Calculated properties

Formula	Space group	System	Theory	Remark	Substitution energy E_sub [eV]
tetragonal YC2	I4/mmm	O substituting for C, 1 in 16	SevenNet-0 (machine-learned potential)	-	-2.65
monoclinic AgBi₂Se₃Cl	P2₁/m	S_Cl, 1 in every 4 substituted	r2SCAN+rVV10	doubtful: it includes the strain energy of another functional's geometry	1.98
Mg3Zr2Ga3	Pmmm	Ag substituting for Mg (site 1 of 3), 1 in 12	r²SCAN	-	-0.11
Y3InS	Cmcm	Se substituting for S, 1 in 6	PET-MAD-S 1.6 (machine-learned potential)	-	0.73
chalcopyrite ZnSnP2	I-42d	Re substituting for Zn, 1 in 8	PET-OMat-S (machine-learned potential)	-	2.14
chalcopyrite CuInSe₂	I4̄2d	W_In, 1 in every 10 substituted	SevenNet-0 (machine-learned potential)	-	1.94
trigonal Ca₂LaSe₃	P3̄m1	P_Se (next to 3 Ca and 3 La), 1 in every 12 substituted	GGA-PBEsol	-	0.81
orthorhombic MgLa₂Zn₃Al₄	C222	Hg_Al (site 1 of 3), 1 in every 12 substituted	optB86b-vdW	doubtful: it includes the strain energy of another functional's geometry	0.31
orthorhombic InSn₂Br₅	Fmmm	Pb_In, 1 in every 4 substituted	r²SCAN	-	1.11
monoclinic InGa₂Al₃Sb₆	Pm	Zn_Ga (site 1 of 2), 1 in every 8 substituted	GGA-PBEsol	doubtful	0.36
MoB	C2/c	Zr substituting for Mo, 1 in 14	GGA-PBEsol	-	-0.53
Y5Sc4In4	P-1	Hf substituting for Sc, 1 in 8	HSE	doubtful: it includes the strain energy of another functional's geometry	0.51
orthorhombic Sr₂Zn₄In₃Ge	C222	Ga_Zn (site 2 of 3), 1 in every 12 substituted	r²SCAN	-	-0.24
hexagonal Ca₂PtGe₃	P6/mmm	Si_Ge, 1 in every 12 substituted	HSE	doubtful: it includes the strain energy of another functional's geometry	-0.05
Rb3AuBr2	I4/mmm	Cs substituting for Rb (next to 4 Au and 2 Br), 1 in 15	GGA-PBEsol	-	-0.11
tetragonal Mg₂ScZrAu₂Ag₂	P4̄m2	Ta_Zr, 1 in every 4 substituted	AM05	doubtful: it includes the strain energy of another functional's geometry	1.60